Calculated properties

Calculations on MoAgO3F (P2_1/m, No. 11) with r2SCAN meta-GGA yield an average QTAIM atomic volume of Ag of 17.2 Å^3, an average QTAIM atomic volume of Mo of 9.3 Å^3, an average QTAIM atomic volume of O of 14.7 Å^3 and an average QTAIM atomic volume of F of 13.1 Å^3. With r2SCAN meta-GGA, we obtain for Al3Zr2C4 (P6_3/mmc, No. 194) a wavelength of the reflectance dip of 420 nm and a minimum reflectance of the dip of 24 %.